First-principles data

Compound & Space group & Case & Theory & Remark & Result \\
\hline
m-phase HfO$_2$(010) film between TiN(001) contacts with 3.7 added oxygen atoms per square nanometer & - & Ti atom (bonded to 1 O at 1.96 Å and 5 N at 2.07 to 2.16 Å; 2.0 Å from the defect's centre; in the electrode's outer plane) at an O vacancy (2.0 Å into the monoclinic HfO2(010) from the electrode's outer plane) in a stack & DFT-r2SCAN & one small model of the interface; includes a wider rearrangement of the stack; atoms move off their sites; the defect has rebonded away from its first site & Bader charge of Ti (ground state) 1.99 e \\
SiN/RhSi(011) (MnP-type, Si-terminated, axes b < a < c) & - & - & r2SCAN+rVV10//rev-vdW-DF2 & the same calculation in rev-vdW-DF2 missed its lab check & formation energy (against NH3(g), SiH4(g) and H2(g)) 0.36 eV \\
CH$_3$C(C)CCCH$_3$* on Ru(10$\bar{1}$1) & - & - & RPBE//rev-vdW-DF2 & the same calculation in rev-vdW-DF2 missed its lab check & formation energy (against CH4(g) and H2(g)) 6.06 eV \\
SiOCH model surface of methylated a-SiO$_2$ (2.8 Si-CH$_3$/nm², 1.4 OH/nm²) & - & reaction O-H* + MoO2Cl2 → O-MoO2Cl* + HCl at a full inhibitor layer of butylphosphonic acid (bound by BuPO3H2 + OH* → PC4H10O3* + H2O; 0.7 per nm²), cell footprint 1.45 nm², gas pressure set to 10 Pa & transition-state theory on rev-vdW-DF2//r2SCAN+rVV10 & not checked against measurements; an unconfirmed saddle; one patch of a glass that a learned potential made; the separated products may be too high; the slab may have a lower form; with estimated vibrations & log10 of the net rate per site in s⁻¹, ignoring competing reactions (250 °C) -7.9; log10 of the net rate per site in s⁻¹, ignoring competing reactions (400 °C) -6.2; log10 of the net rate per site in s⁻¹, ignoring competing reactions (550 °C) -5.1 \\
amorphous In-Zn-O with In:Zn = 2:1 & - & In atom (bonded to 5 O; 3.50 Å from the defect) at an O vacancy (charge +2; the missing O was bonded to 3 In; nearest metals In at 2.1 Å, In at 2.6 Å, In at 3.4 Å, In at 3.5 Å and In at 3.5 Å) & DFT-r2SCAN & not checked against measurements; a learned potential made the glass; without the cell's charged background, about 0.2 eV higher per unit of positive charge; with the core hole its sign may differ & initial-state In 1s binding-energy shift (relative to its element's mean in the defect-free film) 0.13 eV; initial-state In 1s binding-energy shift (relative to the same atom without the defect) 0.51 eV \\
anatase TiO2 & I41/amd & Fe on Ti's site, charge 0, spin 2, about D2d symmetry, nucleus: Ti with 6 O at 1.89 to 2.01 Å, 3.78 Å from the atom with the most spin, mean of 4 alike & PBEsol on HSE06 geometries & hardly checked against measurements for such a metal & isotropic ⁴⁷Ti hyperfine coupling a -0.31 MHz; axial ⁴⁷Ti hyperfine coupling b (A∥ = a + 2b) -0.22 MHz \\
gas-phase DI channel e⁻ + HfCl(NH$_2$)$_3$ → 2e⁻ + Hf(NH$_2$)$_3$⁺ + Cl & - & - & PBE0-D3(BJ)//ωB97X-D3(BJ) & not checked against measurements & thermochemical threshold energy at 0 K 11.22 eV \\
Pd1 Tl2 & I4/mcm, #140 & after r2SCAN structural relaxation & DFT-PBEsol & - & product ρλ of resistivity and mean free path (constant mean free path, along a) 14.0 ×10⁻¹⁶ Ω m²; product ρλ of resistivity and mean free path (constant mean free path, along c) 18.6 ×10⁻¹⁶ Ω m²; product ρλ of resistivity and mean free path (constant mean free path, from the conductivity's mean over directions) 15.2 ×10⁻¹⁶ Ω m² \\
gas-phase reaction SeH(hmds) → Se + SiMe3(NHSiMe3) & - & hmds: bis(trimethylsilyl)amido & PBE0-D3(BJ) & not checked against measurements & reaction enthalpy at 298 K 115.2 kJ/mol; reaction entropy at 298 K and 1 bar 135 J/(mol K) \\
a single W adatom on Cu(100) under 1.5% of biaxial tension & - & - & transition-state theory on r2SCAN+rVV10 & not checked against measurements; functionals disagree on its spin; the prefactor is assumed, and may be tenfold off & rate per path of exchange with a surface atom (25 °C) 7200 s⁻¹; rate per path of exchange with a surface atom (100 °C) 370000 s⁻¹; rate per path of exchange with a surface atom (250 °C) 3.4e+07 s⁻¹; rate per path of exchange with a surface atom (400 °C) 4.1e+08 s⁻¹ \\
low-density a-InGaZnO$_4$ model with ρ = 5.24 g·cm⁻³ & - & Zn atom (neighbours O at 1.94, 1.96 and 1.97 Å; nearest metal Ga at 2.81 Å; 2.0 Å from the defect) at an O vacancy (charge +1; the missing O was bonded to 1 In, 1 Ga and 1 Zn; nearest metals Ga at 1.5 Å, Zn at 2.0 Å, In at 2.4 Å, Zn at 3.0 Å and In at 3.6 Å) & HSE06 on r2SCAN geometries & a learned potential made the glass; this form is never the stable one in HSE06 & net s spin on the atom (in its PAW sphere) 0.031 electrons; net p spin on the atom (in its PAW sphere) 0.036 electrons; net d spin on the atom (in its PAW sphere) 0.021 electrons \\
hydrogenated amorphous silicon carbide (SiC:H) with 42% H (modelled as Si40C44H60) & - & one HF molecule, at one cell's bottleneck, in a ring of 12 Si and 12 C atoms, centred 1.52 Å from the nearest atom of the undisturbed glass, closest contact H to H 1.15 Å & transition-state theory on r2SCAN+rVV10 & not checked against measurements; the glass is a bond-switching model; may hold only below about 10^4 Pa; uncertain by an order of magnitude or more; a real film may be far more permeable & log10 of the permeability in mol/(m s Pa) (that cell's, dilute gas, 25 °C) -28.0 \\